First-principles data

(11-20) CaHgI2 surface in R-3m, rhombohedral, t_film = 6.6 Å / DFT-LDA / E_vac − E_VBM: 6.11 eV
(010) Cd4ZnS4Se surface in Imm2, orthorhombic, t_film = 4.1 Å / HSE06 hybrid DFT / computed lowest direct band-gap energy E_dir: 2.931 eV
(001) oP10-chromium tetraboride surface, t_film = 4.2 Å / r2SCAN meta-GGA / E_surf: 3.24 J/m^2
(001) beryllium diphosphide surface in P41212, tetragonal, t_film = 12.7 Å / HSEsol / computed lowest direct band-gap energy E_dir: 2.292 eV
Cu2ZnSnSe2Te2 in Fmm2, orthorhombic, neutral Se vacancy, periodic cell with 32 atoms / HSE06 hybrid DFT / DOS near E_F (about ±0.4 eV): 0.044 states/eV per atom
Ac4CuAg3O4SeS3 in Cm, monoclinic / HSE06 hybrid DFT / mass per unit volume: 7.929 g/cm³ / average nearest-neighbor distance: 2.480 Å / lattice parameter a: 8.387 Å / cell length b: 8.333 Å / c: 10.04 Å / angle between the a and c axes of the conventional cell: 113.7 degrees
eta-AuSn4 in Ccce, (100) surface, 13.1 Å film / r2SCAN+SOC (remark: doubtful: it includes the strain energy of another functional's geometry) / E_surf: 0.52 J/m^2
Rb2PdH4 in P42/mnm, tetragonal / r2SCAN+D3(BJ) / formation energy: -0.35 eV/atom
MgZn7O8 in C2/m, neutral O vacancy (site 1 of 4), 48-atom cell, from the pure elements / SevenNet-l3i5 (machine-learned potential) / formation energy: 4.56 eV
LaSc5Al4 in P4/mmm, (101) surface, 13.2 Å film / r2SCAN+SOC / DOS near E_F (about ±0.2 eV): 0.817 states/eV per atom
PdAgZn2 in P4/mmm, (110) surface, 8.0 Å film / r2SCAN meta-GGA / E_vac − E_F: 4.47 eV
RuCo4Ni2 in I4mm, tetragonal, neutral Co vacancy (next to 4 Co, 4 Ni and 4 Ru), relative to the pure elements, supercell of 35 atoms / MACE-MPA-0 (machine-learned potential) / formation energy: 1.64 eV
Ta3Re3S11Cl in P1, triclinic, dopants on nearby sites / HSE06+D3(BJ) (remark: doubtful: it includes the strain energy of another functional's geometry) / E(pair) − E(isolated defects): 0.497 eV
Ca2Ag5Zn5 in Pmmm, orthorhombic, neutral Ca on the Ag site (next to 5 Ag, 3 Ca and 4 Zn), periodic cell with 24 atoms / r2SCAN meta-GGA / mean outward NN displacement Δr around the defect: 0.082 Å / maximum atomic displacement in the host lattice: 0.214 Å
BaHfAs2 in P63/mmc, hexagonal, neutral Ba vacancy, periodic cell with 32 atoms / r2SCAN+D3(BJ)+SOC / DOS near E_F (about ±0.4 eV): 0.240 states/eV per atom
CsYLuBr7 in Amm2 / PET-OMat-S (machine-learned potential) / Hill-averaged shear modulus G_H: 12.91 GPa / isotropic Young's modulus in the Voigt–Reuss–Hill (VRH) scheme: 33.24 GPa / highest zone-center phonon frequency of the computed cell: 174.1 cm-1 / energy of mixing ΔE_mix (reference states: CsY2Br7 and CsLu2Br7, both in space group Cmmm): 0.921 meV/atom / Hill-averaged Poisson ratio: 0.288 / polycrystalline longitudinal sound velocity: 3.147 km/s
Y2LuScS6 in C2/m, monoclinic / PET-OMat-S (machine-learned potential) / Hill-averaged shear modulus G_H: 39.10 GPa / isotropic Young's modulus in the Voigt–Reuss–Hill (VRH) scheme: 99.84 GPa / highest zone-center phonon frequency of the computed cell: 336.2 cm-1 / energy of mixing ΔE_mix (reference states: YLuS3 and YScS3, both in space group Cmcm): -2.015 meV/atom / Hill-averaged Poisson ratio: 0.277 / polycrystalline longitudinal sound velocity: 5.285 km/s
(10-10) NiAs-type barium monoxide surface in P63/mmc, hexagonal, t_film = 6.5 Å / HISS / E_vac − E_VBM: 3.00 eV; vs expt.: BaO (Fm-3m): ionisation energy = 5 eV (photoemission threshold)
Co20Al3B6 in Fm-3m, cubic, substitutional Br on the B site, 1-in-6 replacement / r2SCAN+rVV10 / substitution energy: 4.58 eV
(100) TiPdAu2 surface in Pmmn, orthorhombic, t_film = 7.0 Å / PET-OMat-S (machine-learned potential) / E_surf: 1.25 J/m^2
GaAlSb2 in Pmn21, orthorhombic / DFT (PBEsol) / formation energy: -0.11 eV/atom
LaAu6Si2 in P4/mmm, tetragonal, substitutional In on the Si site, 1-in-8 replacement / r2SCAN+rVV10 / substitution energy: 0.39 eV
In3Al2P3Sb2 in Cm, monoclinic / r2SCAN meta-GGA / lattice parameter a: 14.02 Å / cell length b: 4.232 Å / c: 10.34 Å
tribarium silicate in I4/mcm, tetragonal, substitutional Ni on the Si site, 1-in-4 replacement / r2SCAN meta-GGA / substitution energy: 8.32 eV